At the r2SCAN+rVV10 level, the (010) orthorhombic CsIr<sub>2</sub>B<sub>2</sub> surface (Pmna, no. 53) (differently terminated) (remark: perhaps lowered by a distortion) shows a surface energy of 0.60 J/m².

According to DFT-r2SCAN, monoclinic LiAgGa<sub>2</sub>O<sub>4</sub> (Pc, no. 7) has a net moment of 0.00 μB per atom.

At the DFT-r2SCAN level, cubic HfAuAl (F-43m, no. 216) shows a density of 10.95 g/cm³, an energy above competing phases of 26 meV/atom and a cohesive energy of 5.06 eV/atom.

At the DFT-PBEsol level, orthorhombic Lu<sub>2</sub>YSiC (Cmcm, no. 63) shows a bulk modulus of 89 GPa.

At the DFT-r2SCAN level, rhombohedral ZnAl (R-3m, no. 166) shows a volume of 15.2 Å³ per atom.

At the r2SCAN+U+rVV10 level, triclinic NiMo<sub>2</sub>O<sub>7</sub> (P-1, no. 2) shows a volume of 12.0 Å³ per atom.

According to DFT-HSE06, orthorhombic Ba<sub>2</sub>Sr<sub>4</sub>Hf<sub>3</sub>O<sub>10</sub>S<sub>2</sub> (Cmce, no. 64) has a calculated band gap of 3.92 eV.

According to r2SCAN+rVV10, orthorhombic Ba<sub>3</sub>GeO (Imma, no. 74) has an elongation of the equilibrium shape of 1.07, a flatness of the equilibrium shape of 1.05, a mean surface energy of the equilibrium shape of 0.61 J/m², a formation energy of a 5 nm particle of -1.408 eV per atom and a sphericity of the equilibrium shape of 0.92.